DFT results

| Formula | Space group | System | Theory | Remark | Result |
|---|---|---|---|---|---|
| 2H-MoSe2 | - | Ba replacing Mo | DD-RSH-CAM | this charge state isn't settled | nearest-neighbour Ba–Se distance, charge state -3 2.88 angstrom; off-center distance of the Ba dopant, charge state -3 0.04 angstrom |
| cubic MgZn3Se4 | P-43m, #215 | Ba replacing Zn, atomically ordered alloy | HSE06 | - | nearest-neighbour Ba–Se distance, charge state +1 2.95 angstrom; off-center distance of the Ba dopant, charge state +1 0.75 angstrom; nearest-neighbour Ba–Se distance, charge state 0 2.98 angstrom; off-center distance of the Ba dopant, charge state 0 0.10 angstrom |